Computed values

Q: What does r2SCAN+D3(BJ) give for W_Ge in tetragonal GeS2 (germanium(IV) sulfide) in P4_2/nmc, #137 (1 in 8)?
A: The substitution energy E_sub is 0.55 eV.